Simulation summary

- acid–base equilibrium [Fe(C₆H₅N₃)(H₂O)₅]³⁺ ⇌ H⁺ + [Fe(C₆H₅N₃)(OH)(H₂O)₄]²⁺ in aqueous medium, ligand, in any protonation state: benzotriazole: ωB97M-V/SMD//B3LYP-D4 with 12 explicit outer waters (remark: this method missed its lab check; the method's mean absolute error on like measurements is 1.6 log units; a structure keeps a stray imaginary mode) −log Ka at 25 °C 1.6, standard molar Gibbs energy of reaction at 25 °C 9.1 kJ mol⁻¹
- beta-silicon nitride [P6₃/m], Si-on-N antisite defect, on the N site with 3 Si neighbours at a mean 1.74 Å, net spin 1 μB at charge 0 and 0 μB at charge -1, in a metastable form at charge 0: HSE06 + one-dimensional multiphonon theory (remark: one charge is never the lowest (negative U); from an extrapolated curve; other routes probably dominate; depends on where the coupling is taken; such values missed their lab check badly, and real capture can be far faster) direct multiphonon hole capture cross-section at 300 K, charge state -1 5.1e-19 cm², direct multiphonon hole capture cross-section at 150 K, charge state -1 3e-19 cm², direct multiphonon hole capture cross-section at 450 K, charge state -1 1.2e-18 cm², direct multiphonon hole capture coefficient at 300 K for the defect in charge state -1 5.9e-12 cm³/s, Ea of the hole-capture cross-section σp(T) around 300 K (initial charge state q = -1) 0.04 eV
- SiS + S⁺ + 2e⁻ channel in the electron ionization of gas-phase SiS₂: ωB97M-V//ωB97X-D3(BJ) (remark: not checked against measurements) thermochemical threshold Eth(0 K) 13.78 eV
- adsorbed CH₃CH₂CH₂ on the silicon-terminated (210) surface of HfSi (indexed with b < c < a): rev-vdW-DF2 d(C_ads–Si_surf), shortest 1.98 Å, d(C_ads–Hf_surf), shortest 2.78 Å, d(H_ads–Hf_surf), shortest 2.21 Å, longest C-C bond length in the adsorbate 1.54 Å
- titanium diboride [P6/mmm], Ag interstitial: optB86b-vdW on r²SCAN geometries (remark: not checked against measurements; may not be converged with the cell's size; it pushes an atom of B off its site) dissolution energy of Ag, referenced to bulk Ag 11.63 eV
- gas-phase dissociation TiCl3(OMe)⁺ → TiCl2(OMe) + Cl⁺: ωB97M-V//ωB97X-D3(BJ) (remark: not checked against measurements) 0 K dissociation energy 6.06 eV
- silicon-I, defect pair of a substitutional S dopant and a Cl interstitial, charge 0, spin 1/2, about Cs symmetry, nucleus: S with 2 Si at 2.18 Å, part of the defect, 3.28 Å from the atom with the most spin: HSE06 integrated spin magnetization in the atom's Voronoi volume 0.021 electrons, site-projected net spin of s character (PAW sphere) 0.004 electrons, net p-electron spin within the atom's projector augmented-wave sphere 0.005 electrons, integrated d spin density inside the atomic PAW sphere 0.001 electrons
- SiMe3Cl adsorbed on a free monolayer of WSe2, coverage 0.66 per nm², intact: r²SCAN+rVV10 (remark: not checked against measurements) adsorption energy, defined as E(adsorbate/surface) − E(surface) − E(free adsorbate) -0.37 eV
- gas-phase ion-pair formation e⁻ + GaMe(OH)2 → GaMe(OH)⁺ + OH⁻ + e⁻: ωB97M-V//ωB97X-D3(BJ) (remark: not checked against measurements) thermochemical threshold Eth(0 K) 9.44 eV
- gaseous BBr3(CO), name: tribromo(carbonyl)boron: ωB97X-D3(BJ) zero point energy (ZPE) 0.398 eV, lowest harmonic frequency 81 1/cm, highest harmonic vibrational frequency 2309 1/cm
- bare C54-TiSi2(001), surface Ti atom (bonded to 8 Si, and to O of the adsorbate; level with the adsorbate-free surface's top heavy atom) beside intact adsorbed EtOH, coverage 0.64 per nm²: PBEsol ΔSCF on r²SCAN+rVV10 geometries (remark: its lab check passed, but had no case like this; the thin slab distorts; the surface is metastable, as it has a lower form; its calibration, in a metal, may not carry over) EB(Ti 2p3/2) (EF = 0, calibrated to one experimental line) 454.03 eV
- dimerized Ge(100)-(2×1) slab with one Ge–OH and one Ge–H bond per dimer (all Ge–OH on the same side of the row), band of the antisymmetric C-H stretch of CH3 bonded to N (the 2nd highest in wavenumber of 3 such; one mode per cell) at the reacting site after the step O-H* + Hf(NEtMe)4 → O-Hf(NEtMe)3* + HNEtMe, 1.3 nm² cell: rev-vdW-DF2 (remark: the product may have lower forms) ν̃_harm 2969 1/cm
- 4H-silicon carbide [P6₃mc], defect pair of B on the Si site and the Si vacancy, on the hexagonal site of Si and the hexagonal site of Si, net spin 2 μB at charge -1 and 3 μB at charge -2, in a metastable form at charge -1: r²SCAN (remark: may be a broken-symmetry spin state; the spin is unsure; the pair isn't bound at some charges; such values missed their lab check) emission bandwidth at 0 K for electron capture by a center of charge -1 0.31 eV, PL band width W(0 K) for hole capture by the -2 state 0.31 eV
- pair of neutral Ti and Xe atoms in vacuum, lowest electronic state found, positive if the Xe end is positive: scalar-relativistic r²SCAN electric dipole moment μ(r = 0.25 Å) 1.07 D, electric dipole moment μ(r = 0.3 Å) 1.97 D, electric dipole moment μ(r = 0.35 Å) 0.92 D, electric dipole moment μ(r = 0.4 Å) -1.82 D, electric dipole moment μ(r = 0.45 Å) -1.87 D, electric dipole moment μ(r = 0.5 Å) -1.46 D
- TiO₂ (rutile phase, 8-f.u. supercell, 1 Ti replaced with Si), (001) film at -2% biaxial strain, space group C2/m, the ideal rutile cell's axes a ≤ b: PBEsol on r²SCAN+rVV10 geometries (remark: not checked against measurements) site-averaged aa component of the Ti Born effective charge tensor 6.15 e, average Z*bb(Ti) 6.15 e, mean cc component of the Born effective charge tensor of Ti 7.17 e, site-averaged aa component of the Si Born effective charge tensor 4.75 e, average Z*bb(Si) 4.75 e, mean cc component of the Born effective charge tensor of Si 5.25 e
- a free-standing (100) film of 5 cation layers cut from antipolar orthorhombic (Pbca) HfO2, indexed on a 10.0 × 5.2 × 5.0 Å cell, bare: r²SCAN+rVV10 (remark: not checked against measurements) mean bond length in cation plane 1 from the higher-E_vac surface 2.075 Å, mean bond length in cation plane 2 from the higher-E_vac surface 2.129 Å, mean bond length in cation plane 3 from the higher-E_vac surface 2.133 Å, mean bond length in cation plane 4 from the higher-E_vac surface 2.137 Å, mean bond length in cation plane 5 from the higher-E_vac surface 2.056 Å
- peroxo species hosting self-trapped holes (charge state +2) in reduced-density a-InGaZnO₄ (4.75 g/cm³), on atoms within a few Å of an O site at the top of the valence band, originally bonded to Zn at 1.87 Å, In at 2.08 Å, In at 2.10 Å: DD-PBE0 (remark: a learned potential made the glass; not checked against measurements, and a related check on crystals missed; one site in one model) (0/2+) defect level below the bottom of the conduction band 2.50 eV, (0/2+) defect level above the top of the valence band 1.73 eV
- gaseous ZnCl2(OMe2), name: dichloro(dimethyl ether)zinc: ωB97M-V without VV10//ωB97X-D3(BJ) (remark: not checked against measurements) α_iso (static, electronic) 12.4 Å3
- the aqueous reaction HF + H14F2Si10 (SMILES F[Si]1(F)[SiH]2[SiH2][SiH]3[SiH2][SiH]([SiH2]2)[SiH2][SiH]1[SiH2]3) → H15F3Si10 (SMILES F[Si](F)(F)[SiH]1[SiH2][SiH]2[SiH2][SiH2][SiH2][SiH]([SiH2]2)[SiH2]1), undissociated molecules at 1 mol/L in pure water, no explicit solvent: LC-ωPBE-D3(BJ)/SMD//B3LYP-D4 (remark: checked against only a few measurements; the continuum hydrates HF too weakly) reaction free energy at 25 °C -92.9 kJ mol⁻¹
- hydroxylated (0001) surface of wurtzite ZnO with 5.6 bridging OH groups per nm², surface O atom (bonded to H and Zn, and to Zn of the adsorbate; donating an H bond to O; 0.5 Å above the adsorbate-free surface's top heavy atom) beside the adsorbed product of the step O-ZnEt* + H2O → O-Zn(OH)* + C2H6 (earlier: ZnEt2 binds at O-H and loses Et as C2H6), coverage 0.92 per nm²: r²SCAN ΔSCF on r²SCAN+rVV10 geometries (remark: its lab check passed, but had no case like this; the slab has an unscreened polarization field; the product may have lower forms) relaxation contribution to the O 1s chemical shift with respect to the substrate peak 0.99 eV
- NH₂-functionalized α-cristobalite SiO₂(101) (4.9 groups/nm²), Cl atom (in Cl3Hf; bonded to Hf; one of 3 alike) of the adsorbed product of the step N-H* + HfCl4 → N-HfCl3* + HCl, coverage 0.61 per nm²: HSE06 ΔSCF on r²SCAN+rVV10 geometries (remark: its lab check passed, but had no case like this; one of several forms of this termination; the surface is metastable, as it has a lower form; the product may have lower forms) chlorine 2p3/2 ionisation energy referred to the adsorbate-free surface's vacuum level after calibration against a single measured line 202.46 eV
- CH₂CH₂CH₂CHCH ring adsorbed on Si/Ti-terminated Ti₅Si₃(0001): detailed balance with unit sticking on r²SCAN+rVV10//rev-vdW-DF2 (remark: the same calculation in rev-vdW-DF2 missed its lab check on binding energies; run without spin, with rev-vdW-DF2's change with spin added; the program warned about an electronic state) base-10 logarithm of the desorption rate constant in s⁻¹ at 200 °C -4.8, base-10 logarithm of the desorption rate constant in s⁻¹ at 300 °C -0.9, base-10 logarithm of the desorption rate constant in s⁻¹ at 400 °C 1.9
- bare Co(0001), C atom (bonded to N and 2 C) of intact adsorbed aniline, coverage 1.19 per nm²: r²SCAN+rVV10 r(C-N) 1.41 Å, minimum C–C bond length 1.42 Å, longest C–C bond length 1.43 Å, height along the surface normal, measured from the adsorbate-free slab's topmost heavy atom 2.2 Å
- pristine α-Al₂O₃(0001), ordered monolayer of the phosphonic acid C2H7O3P (R-PO(OH)2 → RPO3H* + H*, R = ethyl, H* on a surface anion), 3.41 molecules per nm², 2 per cell: BEEF-vdW on rev-vdW-DF2 geometries (remark: not checked against measurements; protons moved, so the layer isn't quite the equation's product; includes a rearrangement of the surface) per-molecule reaction energy ΔEr (from the uncoated surface and gaseous reactant, ΔEr < 0 favorable) -3.39 eV